ordered Al<sub>0.7</sub>In<sub>0.1</sub>Ga<sub>0.2</sub>As<sub>0.4</sub>Sb<sub>0.6</sub> in #6 by HSE06 (remark: doubtful: it includes the strain energy of another functional's geometry) → energy relative to the composition-weighted average of In<sub>4</sub>GaAs<sub>2</sub>Sb<sub>3</sub> and Al<sub>4</sub>GaAs<sub>2</sub>Sb<sub>3</sub> in their Cm forms 2.277 meV/atom